DFT results

Calculations on Pm-3m LaPd3(111) on R-3m B(10-11) with r2SCAN+rVV10 yield an interface dipole of -1.74 eV.

Calculations on Cu2WS4 on Bi2Se3 with r2SCAN+rVV10 yield an interface dipole of -0.026 eV.